- a-HfO2 (6.7 OH/nm²), trimethylindium adsorbed on a full inhibitor layer of butanethiol (bound by BuSH + OH* → C4H9S* + H2O; 3.3 per nm²), at a gas pressure of 10 Pa, in a 1.19 nm² simulation cell: transition-state theory on optB88-vdW//r2SCAN+rVV10 (remark: not checked against measurements; one patch of a glass that a learned potential made; with estimated vibrations) log10 of the equilibrium fractional coverage by the intact molecule, ignoring reactions (250 °C) -5.5